crystal & space group & case & functional & result \\
\hline
UCs$_2$S$_2$Cl$_2$ & #139 & - & HSE06 & calculated minimum direct band gap 2.57 eV \\
Hf$_3$Cr$_2$Mn$_7$ & #166 & - & r2SCAN+SOC & m$_L$(Cr) with the spin axis along [0.50 1 −0.18] -0.037 μ_B \\
Sr$_2$P$_7$Br & #198 & - & r²SCAN & one-dimensional rms displacement of Sr atoms at 298 K 0.184 Å; one-dimensional rms displacement of P atoms at 298 K 0.129 Å; one-dimensional rms displacement of Br atoms at 298 K 0.214 Å \\
Co$_{0.25}$Ru$_{0.75}$Si & #198 & chemically disordered alloy & r²SCAN & E$_f$ -0.6 eV per atom \\